DFT results

Q: What does r2SCAN meta-GGA give for CaMg$_{4}$Ir intermetallic (Pmma, #51)?
A: The mean ε2 of the transitions between bands from 800 to 2500 nm is 43.1, the mean absorption of a small sphere in water from 700 to 1350 nm is 4.5 μm² per μm³ and the mean absorption of a small sphere in water from 400 to 700 nm is 25.5 μm² per μm³.

Task: estimate the r2SCAN meta-GGA result for Pd6CuTe (C2/m).
Answer: mean ε2 of the transitions between bands from 800 to 2500 nm 54.9, mean absorption of a small sphere in water from 700 to 1350 nm 4.0 μm² per μm³ and mean absorption of a small sphere in water from 400 to 700 nm 18.2 μm² per μm³

Task: estimate the r2SCAN meta-GGA result for TaMnPd$_{6}$ intermetallic (P4/mmm, #123).
Answer: mean ε2 of the transitions between bands from 800 to 2500 nm 20.8, mean absorption of a small sphere in water from 700 to 1350 nm 2.24 μm² per μm³ and mean absorption of a small sphere in water from 400 to 700 nm 8.9 μm² per μm³

Task: estimate the r2SCAN meta-GGA result for Mn2Ni5Ge (Pbam).
Answer: mean ε2 of the transitions between bands from 800 to 2500 nm 39.7, mean absorption of a small sphere in water from 700 to 1350 nm 4.8 μm² per μm³ and mean absorption of a small sphere in water from 400 to 700 nm 13.7 μm² per μm³

Task: estimate the r2SCAN meta-GGA result for Ti$_{3}$WN$_{4}$ (titanium tungsten nitride) (Pm$\bar{3}$m, #221).
Answer: mean ε2 of the transitions between bands from 800 to 2500 nm 19.3, mean absorption of a small sphere in water from 700 to 1350 nm 1.18 μm² per μm³ and mean absorption of a small sphere in water from 400 to 700 nm 43.6 μm² per μm³

Task: estimate the r2SCAN meta-GGA result for Co$_{3}$Ni intermetallic (P6$_{3}$/mmc, #194).
Answer: mean ε2 of the transitions between bands from 800 to 2500 nm 33.9, mean absorption of a small sphere in water from 700 to 1350 nm 3.7 μm² per μm³ and mean absorption of a small sphere in water from 400 to 700 nm 10.1 μm² per μm³

Q: What does r2SCAN meta-GGA give for NiV$_{11}$O$_{18}$ (nickel vanadium oxide) (P1, #1)?
A: The mean ε2 of the transitions between bands from 800 to 2500 nm is 13.4, the mean absorption of a small sphere in water from 700 to 1350 nm is 15.5 μm² per μm³ and the mean absorption of a small sphere in water from 400 to 700 nm is 10.2 μm² per μm³.

Task: estimate the r2SCAN meta-GGA result for La$_{4}$ZnTe$_{3}$ (lanthanum zinc telluride) (Cmmm, #65).
Answer: mean ε2 of the transitions between bands from 800 to 2500 nm 23.2, mean absorption of a small sphere in water from 700 to 1350 nm 13.1 μm² per μm³ and mean absorption of a small sphere in water from 400 to 700 nm 18.8 μm² per μm³

Q: What does r2SCAN meta-GGA give for Tb$_{3}$Co$_{2}$Ge$_{7}$ (terbium cobalt germanide) (Cmmm, #65)?
A: The mean ε2 of the transitions between bands from 800 to 2500 nm is 28.3, the mean absorption of a small sphere in water from 700 to 1350 nm is 5.28 μm² per μm³ and the mean absorption of a small sphere in water from 400 to 700 nm is 12.1 μm² per μm³.

Q: What does r2SCAN meta-GGA give for L10 PtNi (P4/mmm, #123)?
A: The mean ε2 of the transitions between bands from 800 to 2500 nm is 42.3, the mean absorption of a small sphere in water from 700 to 1350 nm is 3.1 μm² per μm³ and the mean absorption of a small sphere in water from 400 to 700 nm is 13.4 μm² per μm³.

Q: What does r²SCAN+rVV10 give for Ta$_{2}$Se (tantalum selenide) (P6$_{3}$/mmc, #194)?
A: The mean ε2 of the transitions between bands from 800 to 2500 nm is 29.2, the mean absorption of a small sphere in water from 700 to 1350 nm is 6.4 μm² per μm³ and the mean absorption of a small sphere in water from 400 to 700 nm is 10.3 μm² per μm³.

Q: What does r2SCAN meta-GGA give for Sr$_{2}$PtGa intermetallic (R3m, #160)?
A: The mean ε2 of the transitions between bands from 800 to 2500 nm is 19.3, the mean absorption of a small sphere in water from 700 to 1350 nm is 12.4 μm² per μm³ and the mean absorption of a small sphere in water from 400 to 700 nm is 41.7 μm² per μm³.

Task: estimate the r2SCAN meta-GGA result for NbCuGe (Pnma).
Answer: mean ε2 of the transitions between bands from 800 to 2500 nm 38.7, mean absorption of a small sphere in water from 700 to 1350 nm 5.03 μm² per μm³ and mean absorption of a small sphere in water from 400 to 700 nm 12.3 μm² per μm³

Task: estimate the r2SCAN meta-GGA result for Ti$_{4}$Mn$_{3}$Rh intermetallic (Pmmm, #47).
Answer: mean ε2 of the transitions between bands from 800 to 2500 nm 39.7, mean absorption of a small sphere in water from 700 to 1350 nm 4.4 μm² per μm³ and mean absorption of a small sphere in water from 400 to 700 nm 10.7 μm² per μm³

Q: What does r2SCAN meta-GGA give for V$_{4}$BeC$_{2}$ (vanadium beryllium carbide) (Cmcm, #63)?
A: The mean ε2 of the transitions between bands from 800 to 2500 nm is 40.0, the mean absorption of a small sphere in water from 700 to 1350 nm is 4.9 μm² per μm³ and the mean absorption of a small sphere in water from 400 to 700 nm is 12.6 μm² per μm³.

Task: estimate the r2SCAN meta-GGA result for Sr3Pd2P3 (Cmcm).
Answer: mean ε2 of the transitions between bands from 800 to 2500 nm 5.2, mean absorption of a small sphere in water from 700 to 1350 nm 6.9 μm² per μm³ and mean absorption of a small sphere in water from 400 to 700 nm 13.0 μm² per μm³

Q: What does r²SCAN+rVV10 give for Ca$_{3}$Ga$_{11}$ intermetallic (Immm, #71)?
A: The mean ε2 of the transitions between bands from 800 to 2500 nm is 44.2, the mean absorption of a small sphere in water from 700 to 1350 nm is 4.2 μm² per μm³ and the mean absorption of a small sphere in water from 400 to 700 nm is 10.0 μm² per μm³.

Task: estimate the r²SCAN+rVV10 result for Zr$_{6}$MnBi$_{2}$ intermetallic (P$\bar{6}$2m, #189).
Answer: mean ε2 of the transitions between bands from 800 to 2500 nm 36.6, mean absorption of a small sphere in water from 700 to 1350 nm 4.6 μm² per μm³ and mean absorption of a small sphere in water from 400 to 700 nm 14.1 μm² per μm³

Q: What does r2SCAN meta-GGA give for Ti$_{4}$FeZn intermetallic (P4/mmm, #123)?
A: The mean ε2 of the transitions between bands from 800 to 2500 nm is 31.8, the mean absorption of a small sphere in water from 700 to 1350 nm is 3.9 μm² per μm³ and the mean absorption of a small sphere in water from 400 to 700 nm is 11.7 μm² per μm³.

Task: estimate the r2SCAN meta-GGA result for ZrNbC$_{2}$ (zirconium niobium carbide) (R$\bar{3}$m, #166).
Answer: mean ε2 of the transitions between bands from 800 to 2500 nm 16.4, mean absorption of a small sphere in water from 700 to 1350 nm 12.6 μm² per μm³ and mean absorption of a small sphere in water from 400 to 700 nm 11.1 μm² per μm³

Task: estimate the r2SCAN meta-GGA result for L12 Zn$_{3}$Ti (Pm$\bar{3}$m, #221).
Answer: mean ε2 of the transitions between bands from 800 to 2500 nm 42.2, mean absorption of a small sphere in water from 700 to 1350 nm 6.1 μm² per μm³ and mean absorption of a small sphere in water from 400 to 700 nm 18.4 μm² per μm³

Task: estimate the r2SCAN meta-GGA result for CaCu5-type Cu$_{5}$Y (P6/mmm, #191).
Answer: mean ε2 of the transitions between bands from 800 to 2500 nm 38.4, mean absorption of a small sphere in water from 700 to 1350 nm 3.4 μm² per μm³ and mean absorption of a small sphere in water from 400 to 700 nm 26.4 μm² per μm³

Task: estimate the r2SCAN meta-GGA result for Cs5Bi2 (Ibam).
Answer: mean ε2 of the transitions between bands from 800 to 2500 nm 1.08, mean absorption of a small sphere in water from 700 to 1350 nm 1.2 μm² per μm³ and mean absorption of a small sphere in water from 400 to 700 nm 12.3 μm² per μm³

Q: What does r2SCAN meta-GGA give for Zr$_{5}$Ge$_{4}$ (zirconium germanide) (P4$_{1}$2$_{1}$2, #92)?
A: The mean ε2 of the transitions between bands from 800 to 2500 nm is 30.9, the mean absorption of a small sphere in water from 700 to 1350 nm is 5.7 μm² per μm³ and the mean absorption of a small sphere in water from 400 to 700 nm is 13.8 μm² per μm³.